Simulation summary

| Compound | Space group | Functional | Mean shortest distance from Br to any other atom [Å] |
|---|---|---|---|
| Rb2InBiBr5Cl | P1 | hybrid DFT (HSE06) | 2.874 |
| Rb2CuAuIBr5 | Fmm2, No. 42 | hybrid DFT (HSE06) | 2.397 |